Formula & Space group & Theory & Quadrupole coupling size (Gd) [MHz] & Highest NQR line (Gd) [MHz] & Field gradient Vzz (Ti) [×10²¹ V/m²] & Field gradient's asymmetry (Ti) & Quadrupole coupling size (Ti) [MHz] & Highest NQR line (Ti) [MHz] \\
\hline
NaGdTiO₄ & #129 & r2SCAN & 668 & 334 & 2.25 & 0.00 & 13.4 & 2.88 \\